[PBEsol ΔSCF on r²SCAN+rVV10 geometries] hydroxylated m-HfO2(-111) slab with 2.3 singly coordinated and 2.3 bridge-bonded OH groups per nm² of surface, surface Hf atom (bonded to 6 O, and to Cl of the adsorbate; 1.9 Å below the adsorbate-free surface's top heavy atom; one of 2 alike) beside intact adsorbed SnCl4, surface coverage 0.76 nm⁻² (remark: its lab check passed, but had no case like this; a bond of the surface opens; less sure for a transition metal in a compound): ΔBE(Hf 4f7/2) vs. the substrate peak = -0.01 eV